Simulation summary

Task: estimate the PBEsol result for YRu2P2 [I4/mmm] (wavelength: 633, thickness: 10).
Answer: chroma C* 4, share of sunlight that a flat surface absorbs 48 %, share of daylight that a film 10 nm thick passes 30 % and width of the hyperbolic range of photon energy 0.00 eV

Task: estimate the PBEsol result for MoTc2Zr [Fm-3m] (wavelength: 633, thickness: 10).
Answer: chroma C* 2, share of sunlight that a flat surface absorbs 33 %, transmittance of daylight through a film 10 nm thick 8 %, width of the hyperbolic range of photon energy 0.00 eV, contrast of the reflectance between polarisations at 633 nm 0 points and mean absorption of a small sphere in water from 400 to 700 nm 7.4 μm² per μm³

Task: estimate the PBEsol result for NaS4TaTi [P2/m] (wavelength: 633, thickness: 10).
Answer: chroma C* 24, share of sunlight that a flat surface absorbs 61 %, transmittance of daylight through a film 10 nm thick 72 %, width of the hyperbolic range of photon energy 0.47 eV, contrast of the reflectance between polarisations at 633 nm 24 points and mean absorption of a small sphere in water from 400 to 700 nm 20.4 μm² per μm³

Q: What does PBEsol give for CFe2SiY [Cmcm] (wavelength: 633, thickness: 10)?
A: The chroma C* is 1, the share of sunlight that a flat surface absorbs is 47 %, the share of daylight that a film 10 nm thick passes is 26 % and the width of the hyperbolic range of photon energy is 0.00 eV.

Task: estimate the PBEsol result for SrTl4 [I4/m] (wavelength: 800, thickness: 10).
Answer: chroma C* 5, share of sunlight that a flat surface absorbs 25 %, transmittance of daylight through a film 10 nm thick 16 %, width of the hyperbolic range of photon energy 0.00 eV and contrast of the reflectance between polarisations at 800 nm 1 points

Task: estimate the PBE result for Ba2Bi3Li [I4mm] (wavelength: 1064, thickness: 10).
Answer: chroma C* 14, share of sunlight that a flat surface absorbs 46 %, transmittance of daylight through a film 10 nm thick 41 %, width of the hyperbolic range of photon energy 1.33 eV and contrast of the reflectance between polarisations at 1064 nm 58 points

Task: estimate the r2SCAN result for HfNbTe [P4/nmm] (wavelength: 633, thickness: 10).
Answer: chroma C* 4, share of sunlight that a flat surface absorbs 51 %, transmittance of daylight through a film 10 nm thick 27 %, width of the hyperbolic range of photon energy 0.00 eV and contrast of the reflectance between polarisations at 633 nm 11 points

Task: estimate the PBEsol result for IrRh6Sc [Fm-3m] (wavelength: 633, thickness: 10).
Answer: chroma C* 8, share of sunlight that a flat surface absorbs 21 %, transmittance of daylight through a film 10 nm thick 15 %, width of the hyperbolic range of photon energy 0.00 eV, contrast of the reflectance between polarisations at 633 nm 0 points and mean absorption of a small sphere in water from 400 to 700 nm 10.6 μm² per μm³